DFT results

GeH$_2$ + PH$_3$⁺ product channel in the gas-phase dissociation of GeH$_2$(PH$_3$)⁺ by ωB97M-V//ωB97X-D3(BJ) (remark: not checked against measurements) → 0 K dissociation energy 2.97 eV
gas-phase dissociation Me2C=CH2⁺ → CH3CCH2⁺ + CH3, parent molecule: isobutene by ωB97M-V//ωB97X-D3(BJ) (remark: not checked against measurements) → 0 K dissociation energy 2.65 eV
gas-phase reaction TaF$_2$(OH)⁻ → TaF$_2$ + OH⁻ by ωB97M-V//ωB97X-D3(BJ) (remark: not checked against measurements; a ground state's spin is unsure) → 0 K dissociation energy 4.41 eV
reaction RuI$_2$⁺(g) → RuI(g) + I⁺(g) by ωB97M-V//ωB97X-D3(BJ) (remark: not checked against measurements; includes a large, rough spin-orbit shift; a ground state's spin is unsure) → 0 K dissociation energy 3.71 eV
Br loss from CrO$_2$Br⁺ to give CrO$_2$⁺ in the gas phase by ωB97M-V//ωB97X-D3(BJ) (remark: not checked against measurements; unsure, as CCSD(T) disagrees; the double hybrid and the other functionals disagree; a ground state's spin is unsure) → 0 K dissociation energy 2.02 eV
gas-phase Ti–O bond cleavage in TiO⁻ yielding Ti⁻ + O by ωB97M-V//ωB97X-D3(BJ) (remark: not checked against measurements; unsure, as CCSD(T) disagrees) → 0 K dissociation energy 7.67 eV
reaction TiOBr⁺(g) → TiO(g) + Br⁺(g) by ωB97M-V//ωB97X-D3(BJ) (remark: not checked against measurements; unsure, as CCSD(T) disagrees) → 0 K dissociation energy 7.56 eV
the gas-phase dissociation CH2(SiCl3)2⁻ → SiCl3CHSiCl3⁻ + H, parent molecule: bis(trichlorosilyl)methane by ωB97M-V//ωB97X-D3(BJ) (remark: not checked against measurements) → 0 K dissociation energy 1.43 eV
gas-phase reaction WHCl⁻ → WCl⁻ + H by ωB97M-V//ωB97X-D3(BJ) (remark: not checked against measurements) → 0 K dissociation energy 2.71 eV
gas-phase reaction MnO(OH)⁻ → Mn(OH)⁻ + O by ωB97M-V//ωB97X-D3(BJ) (remark: not checked against measurements) → 0 K dissociation energy 4.99 eV
gas-phase reaction TeO$_2$Br$_2$⁻ → TeO$_2$Br⁻ + Br by ωB97M-V//ωB97X-D3(BJ) (remark: not checked against measurements) → 0 K dissociation energy 0.92 eV
gas-phase dissociation SiHMe(OEt)⁻ → SiMe(OEt)⁻ + H by ωB97M-V//ωB97X-D3(BJ) (remark: not checked against measurements) → 0 K dissociation energy 3.28 eV
the gas-phase dissociation YEtCl2⁻ (rearranged) → YEtCl + Cl⁻ by ωB97M-V//ωB97X-D3(BJ) (remark: not checked against measurements) → 0 K dissociation energy 2.95 eV
gas-phase dissociation AsPhCl2⁻ → AsCl2 + Ph⁻ by ωB97M-V//ωB97X-D3(BJ) (remark: not checked against measurements) → 0 K dissociation energy 3.53 eV
gas-phase dissociation MeNO2⁻ → CH2NO2⁻ + H, parent molecule: nitromethane by ωB97M-V//ωB97X-D3(BJ) (remark: not checked against measurements) → 0 K dissociation energy 2.05 eV
gas-phase elimination of an atomic bromine anion from IrCl3Br⁻ to leave IrCl3 by ωB97M-V//ωB97X-D3(BJ) (remark: not checked against measurements) → 0 K dissociation energy 3.09 eV
gas-phase dissociation TiF(NMe2)⁺ → Ti(NMe2) + F⁺ by ωB97M-V//ωB97X-D3(BJ) (remark: not checked against measurements; a ground state's spin is unsure) → 0 K dissociation energy 17.44 eV
the gas-phase dissociation WF3Cl⁻ → WF2Cl + F⁻ by ωB97M-V//ωB97X-D3(BJ) (remark: not checked against measurements) → 0 K dissociation energy 4.23 eV
the gas-phase dissociation GeCl2Br⁻ → GeCl2 + Br⁻ by ωB97M-V//ωB97X-D3(BJ) (remark: not checked against measurements) → 0 K dissociation energy 1.90 eV
the gas-phase dissociation TaHF2⁺ → TaF2 + H⁺ by ωB97M-V//ωB97X-D3(BJ) (remark: not checked against measurements; a ground state's spin is unsure) → 0 K dissociation energy 8.58 eV
gas-phase dissociation SiH2Me2⁺ → SiHMe2 + H⁺ by ωB97M-V//ωB97X-D3(BJ) (remark: not checked against measurements) → 0 K dissociation energy 7.48 eV
gas-phase dissociation SiPh(OMe)⁺ → Si(OMe)⁺ + Ph by ωB97M-V//ωB97X-D3(BJ) (remark: not checked against measurements) → 0 K dissociation energy 2.04 eV
gas-phase reaction C$_6$F$_{12}$O⁻ → CF$_3$CFC(O)CF$_2$CF$_3$ + CF$_3$⁻, parent molecule: perfluoro(2-methyl-3-pentanone) by ωB97M-V//ωB97X-D3(BJ) (remark: not checked against measurements) → 0 K dissociation energy 3.28 eV
gas-phase dissociation EtNH2⁺ → CH2NH2 + CH3⁺, parent molecule: ethylamine by ωB97M-V//ωB97X-D3(BJ) (remark: not checked against measurements) → 0 K dissociation energy 4.48 eV
the gas-phase dissociation La(OMe)2⁺ → La(OMe)⁺ + OCH3 by ωB97M-V//ωB97X-D3(BJ) (remark: not checked against measurements) → 0 K dissociation energy 5.10 eV
W(CO)$_2$ + CO⁺ product channel in the gas-phase dissociation of W(CO)$_3$⁺ by ωB97M-V//ωB97X-D3(BJ) (remark: not checked against measurements) → 0 K dissociation energy 9.05 eV
gas-phase reaction AsFBr⁻ → AsF⁻ + Br by ωB97M-V//ωB97X-D3(BJ) (remark: not checked against measurements; a ground state's spin is unsure) → 0 K dissociation energy 3.21 eV
gas-phase fragmentation [Al(SH)$_2$]⁺ → [Al(SH)]⁺ + SH by ωB97M-V//ωB97X-D3(BJ) (remark: not checked against measurements) → 0 K dissociation energy 3.65 eV
gas-phase dissociation Ta(NtBu)(NEt2)3⁻ → Ta(NtBu)(NEt2)2⁻ + NEt2 by ωB97M-V//ωB97X-D3(BJ) (remark: not checked against measurements; the ion is at best metastable) → 0 K dissociation energy 3.18 eV
gas-phase dissociation SnEt3Cl⁺ → SnEt3⁺ + Cl by ωB97M-V//ωB97X-D3(BJ) (remark: not checked against measurements) → 0 K dissociation energy 1.97 eV
gas-phase dissociation MoCl4(NEtMe)⁺ → MoCl3(NEtMe)⁺ + Cl by ωB97M-V//ωB97X-D3(BJ) (remark: not checked against measurements; the ion is at best metastable) → 0 K dissociation energy 1.30 eV
I atom loss from the rearranged gas-phase CClBrI$_2$⁺ ion to give CClBrI⁺ by ωB97M-V//ωB97X-D3(BJ) (remark: not checked against measurements) → 0 K dissociation energy 0.11 eV